SOGGA11 predicts that hexagonal Zr2FeIn3 (space group P63/mmc, No. 194) (lattice fixed to that of Zr2FeAl3) (remark: doubtful) has a max. atomic spin moment ms of 0.426 μ_B. DFT-r2SCAN predicts that rhombohedral TaAlCo3Cu (space group R3m, No. 160) has an electronic DOS in a window of about ±0.2 eV centered on the Fermi energy of 0.495 states/eV per atom, a spin polarisation of the electronic states near the Fermi level of -46.21 % and a max. atomic spin moment ms of 1.486 μ_B. DFT-r2SCAN gives monoclinic MgCd2Hg2Te5 (space group C2/m, No. 12) a mean atomic volume of 28.2 Å^3/atom. SevenNet-0 (machine-learned potential) gives hexagonal YGe2 (space group P6/mmm, No. 191) a mean atomic volume of 22.2 Å^3/atom.